First-principles data

## HfO4Sn [C2/c], under biaxial strain of -0.75% in the (100) plane
r²SCAN results
static k value: 21

## CGa2Hf4N [P-3m1]
optB88-vdW results
remark: doubtful: the average over energy may be far from the value at the Fermi level itself, and can even change the other way
DOS near EF (about ±0.2 eV): 0.336 states/eV per atom

## Au6Cu2Zn [P-1]
vdW-DF3-opt1 results
DOS near EF (about ±0.4 eV): 0.291 states/eV per atom

## AsGa4In3P6 [R3m]
GGA-PBEsol results
mean atomic volume: 23 Å^3/atom

## CrRbS2 [R3m], under biaxial strain of +2% in the (10-10) plane
HSE06 results
minimum optical phonon frequency ω_min at the Γ point (imaginary modes negative): 74.79 cm⁻¹

## BCK [P63/mmc]
TASK results
mh* (harmonic average over directions): 0.519 m_e

## AuCuHfZn [F-43m]
optB86b-vdW results
DOS near EF (about ±0.2 eV): 0.367 states/eV per atom
⟨vF⟩: 5.905 10⁵ m/s

## AgAl2Co4Cu [Cmmm]
HISS results
DOS near EF (about ±0.2 eV): 0.207 states/eV per atom
spin polarization ratio near the Fermi energy: 23.99 %
maximum spin magnetic moment on a single atom: 1.907 Bohr magnetons

## Ge3LaPt [I4mm], -1.5% uniaxial strain parallel to [001]
r²SCAN results
unit-cell edge length a: 4.559 Å
lattice constant c: 9.708 Å
density ρ: 9.084 g/cm^3
mean nearest-neighbour distance: 2.635 Å
d_min(Ge–first shell): 2.453 Å
longest Ge–X distance (X = first-shell neighbor): 2.661 Å

## Pd2Zn3 [P-3m1]
GGA-PBEsol results
remark: without LO-TO splitting
maximum zone-center phonon frequency (no LO-TO splitting): 225 cm⁻¹

## InRuZr2 [P4/mmm]
r²SCAN results
remark: without LO-TO splitting
maximum zone-center phonon frequency (no LO-TO splitting): 209 cm⁻¹

## ordered In0.25Ga0.25Al0.5Sb0.75As0.25 [Cm]
PET-OMat-S (machine-learned potential) results
isotropic shear modulus μ (Hill approximation): 26.85 GPa
Hill Young's modulus EH: 67.85 GPa
polycrystalline Poisson's ratio ν (Hill average): 0.264
empirically predicted hardness HV: 4.054 GPa
longitudinal wave speed cL in a polycrystal: 4.207 km/s
transverse sound velocity vt of the polycrystalline aggregate: 2.384 km/s

## AuCaLa2 [R-3m]
GGA-PBEsol results
enthalpy of formation: -0.2 eV atom⁻¹

## W3MoS4Te4 [P3m1], -2% biaxial strain in the (0001) plane
r²SCAN+D3(BJ) results
mean atomic volume: 21 Å^3/atom

## S3Se3Sn2V [R3]
optB86b-vdW results
calculated E_gap: 0.0 eV

## Ta3In [Pm-3n]
r²SCAN results
density ρ: 14.68 g/cm^3
mean nearest-neighbour distance: 2.728 Å
unit-cell edge length a: 5.299 Å
d_min(In–any atom): 2.962 Å

## Ba2CoI6 [C2/m]
HSE06 results
magnetic moment per atom: 0.3 Bohr magnetons per atom

## Y4GaAs5 [Imm2]
r²SCAN results
mean atomic volume: 31 Å^3/atom

## AlAsGa2P2 [I-4m2], under biaxial strain of -2.25% in the (001) plane
GFN1-xTB (tight binding) results
energy relative to the unstrained structure: 7.395 meV/atom
mean in-plane normal stress in the tension-positive convention: -2.407 GPa

## Ag4HfY [Cmmm]
r²SCAN results
enthalpy of formation: -0.1 eV atom⁻¹

## ordered GaP0.2As0.6Sb0.2 [Imm2]
sX-LDA results
calculated direct gap Eg,dir: 0.783 eV

## C2N3Ta2Ti3 [P3m1]
SevenNet-l3i5 (machine-learned potential) results
single-crystal elastic constant C44: 71.83 GPa
polycrystalline Poisson's ratio ν (Hill average): 0.309
longitudinal wave speed cL in a polycrystal: 6.841 km/s
transverse sound velocity vt of the polycrystalline aggregate: 3.597 km/s
θD^el: 543.6 K

## BaAgSn3 [I4mm]
HISS results
minimum optical phonon frequency ω_min at the Γ point (imaginary modes negative): 55.03 cm⁻¹

## Al3CuTi2 [P3m1]
r²SCAN results
density ρ: 4.232 g/cm^3
mean nearest-neighbour distance: 2.688 Å
unit-cell edge length a: 2.881 Å
lattice constant c: 13.11 Å
average distance from the Cu site to its 12 nearest neighbors: 2.729 Å